Crystal  Symmetry  Functional  Result
Cs3Cd2PbF9  P-3m1  PW91  directionally averaged hole effective mass (harmonic mean) 1.148 m_0; enthalpy of mixing ΔH_mix from the Pm-3m end members CsPbF3 and CsCdF3 -1.690 meV per atom
Cd2Mg3ZnO6  P1  GGA-PBEsol  directionally averaged hole effective mass (harmonic mean) 0.853 m_0; enthalpy of mixing ΔH_mix from the R3 end members CdZn2O3 and CdMg2O3 -1.448 meV per atom